Calculated properties

compound	symmetry	theory	result
Ca3RhAg	Fmmm	r2SCAN meta-GGA	mean net atomic charge of Ca from Bader analysis 1.24 e; mean net atomic charge of Rh from Bader analysis -2.16 e; mean net atomic charge of Ag from Bader analysis -1.57 e
Mg4Pt2Zn	R-3m	r2SCAN meta-GGA	ε″ (interband, 3 eV) 10; ε″ (interband, 5 eV) 3.8